rutile SnO2 (P42/mnm), F on O's site next to N on O's site, charge 0, C2v symmetry
functional: PBEsol at r2SCAN's lattice
⟨d(N–Sn)⟩ over 3 Sn neighbors of the defect N: 2.004 Å
length of the shortest F–Sn bond at the defect center: 2.122 Å